Calculated properties

formula & space group & functional & remark & bulk modulus B [GPa] \\
\hline
HgCd₄SeTe₄ & No. 1 & Stillinger-Weber (force field) & - & 44 \\
Sr₅N₂S₂ & No. 12 & r2SCAN & - & 52 \\
MnSc₃C₃ & No. 63 & PBEsol & - & 153 \\
Pd₄PtLa & No. 65 & r2SCAN & - & 150 \\
In₄AgCuAs₂Te₄ & No. 21 & PBEsol & doubtful: it relaxed to a cell whose proportions differ from the given one's by over 8% & 50 \\
InPd₁₂Sc₃ & No. 123 & MACE-MPA-0 (machine-learned potential) & - & 132 \\
Ga₃MgCa & No. 119 & PBEsol & - & 54 \\
Ni₃Pt₃Mo & No. 176 & SevenNet-l3i5 (machine-learned potential) & - & 156 \\
ordered WS₁.₅Se₀.₅ & No. 10 & MACE-MPA-0+D3(BJ) (machine-learned potential) & - & 65 \\
Ga₂IrRuSr & No. 119 & PET-OMat-S (machine-learned potential) & - & 68 \\
Al₃Pd₂PtZr₃ & No. 189 & PET-OMat-S (machine-learned potential) & doubtful: it relaxed to a cell whose proportions differ from the given one's by over 8% & 138 \\
ZrHf₂Mn₂S₈ & No. 5 & PET-OMat-S (machine-learned potential) & - & 55 \\
Bi₄Te₄SeS & No. 10 & r²SCAN+D3(BJ) & - & 29 \\
RhPdZnGa & P4mm & SevenNet-l3i5 (machine-learned potential) & - & 156 \\
GaAlMgO₄ & No. 74 & SevenNet-l3i5 (machine-learned potential) & - & 171 \\
Cr₄N & No. 43 & PBEsol & - & 289 \\
Al₄Co₈NbTi₃ & No. 221 & MACE-MPA-0 (machine-learned potential) & - & 202 \\
NiZrSi & No. 129 & PET-OMat-S (machine-learned potential) & - & 152 \\
Mg8RuRh3Ir2Au2 & Pm & PET-OMAD-S (machine-learned potential) & - & 124 \\
BaNiCu2 & R-3m & PBEsol & - & 65 \\
Al5P2As2Sb & R3m & SevenNet-l3i5 (machine-learned potential) & - & 64 \\
Pt₂IrRh & No. 22 & PBEsol & - & 316 \\
Al₄CuPdSc₂ & No. 38 & MACE-MPA-0 (machine-learned potential) & - & 99 \\
AlPt₂Mg & No. 139 & PBEsol & - & 173 \\
Ni₃Co₄Ir & No. 156 & MACE-MPA-0 (machine-learned potential) & - & 226 \\
MnBaP₂S₈ & No. 147 & PBEsol & - & 36 \\
perovskite cesium calcium hydride & - & r2SCAN & - & 25 \\
Al₆Zn₂Ni & No. 189 & PBEsol & - & 90 \\
Rb2WClI3Br2 & Cm & PET-MAD-S 1.6 (machine-learned potential) & - & 12 \\
Cu₃VO₆ & No. 36 & PET-OMat-S (machine-learned potential) & - & 42 \\
Hf3Ti2In3 & P63/mcm & HSE06 & - & 115 \\
Ir₃Ti₄ & No. 2 & MACE-MPA-0 (machine-learned potential) & doubtful & 192 \\